First-principles data

Q: What does r²SCAN+SOC give for a neutral germanium-on-tellurium antisite defect (GeTe) (site 2 of 2) in BiGe3Sc8Te4 [R-3m, #166] (32-atom host supercell)?
A: The density of states N(E) averaged over approximately EF ± 0.4 eV is 0.205 states/eV per atom.